- bare (100)-oriented ZrN surface, ordered monolayer of the phosphonic acid C18H39O3P (R-PO(OH)2 → RPO3H* + ½ H2, R = octadecyl), packing density 3.18 molecules/nm², 1 per supercell: rev-vdW-DF2 (remark: not checked against measurements) per-molecule reaction energy ΔEr (from the uncoated surface and gaseous reactant, ΔEr < 0 favorable) -5.24 eV, SAM formation energy per area vs the unfunctionalized surface and gas-phase precursor (favorable when negative) -16.7 eV/nm², bare-surface work function Φ0 2.73 eV